Calculated properties

1. C7H8ClNO6 (P-1): r²SCAN r2SCAN band gap without spin-orbit coupling 3.85 eV